Calculated properties

hexagonal InNi<sub>4</sub>Sb (#187) by DFT (PBE) -> DOS within ~0.2 eV of E<sub>F</sub> 0.612 states/eV per atom
TiMo (Cmmm), (010) surface, 7.0 Å film by DFT (r2SCAN) -> DOS within ~0.2 eV of E<sub>F</sub> 1.146 states/eV per atom
cubic ZnCoRuGe (#216), (110) facet, film thickness 4.1 Å by DFT (PBEsol) -> DOS within ~0.2 eV of E<sub>F</sub> 1.744 states/eV per atom
TaNb2C3 (I4/mmm) by DFT (r2SCAN) -> DOS within ~0.2 eV of E<sub>F</sub> 0.283 states/eV per atom
trigonal VSSe (#156), ultrathin sheet, 3 ML by PBE+D3(BJ) -> DOS within ~0.2 eV of E<sub>F</sub> 0.801 states/eV per atom
ReTe2 (Pa-3), (110) surface, 9.2 Å film by DFT (PBEsol) -> DOS within ~0.2 eV of E<sub>F</sub> 0.703 states/eV per atom
trigonal PtSeTe (#156) by PBE+D3(BJ) -> DOS within ~0.2 eV of E<sub>F</sub> 0.371 states/eV per atom
cubic Ag (#225) by DFT (PBEsol) -> DOS within ~0.2 eV of E<sub>F</sub> 0.263 states/eV per atom, mean carrier speed at the Fermi energy 14.16 10⁵ m/s
FeB-type TiSi, (001) facet, film thickness 4.9 Å by DFT (PBE) -> DOS within ~0.2 eV of E<sub>F</sub> 1.156 states/eV per atom
SrGa2Al2 (Imm2) by DFT (PBE) -> DOS within ~0.2 eV of E<sub>F</sub> 0.224 states/eV per atom
hexagonal ZrHfN<sub>2</sub> (#187), (11-20) facet, film thickness 7.9 Å by DFT (PBE) -> DOS within ~0.2 eV of E<sub>F</sub> 0.538 states/eV per atom
orthorhombic Pt<sub>2</sub>Nb (#71), (010) facet, film thickness 9.9 Å by DFT (PBE) -> DOS within ~0.2 eV of E<sub>F</sub> 0.895 states/eV per atom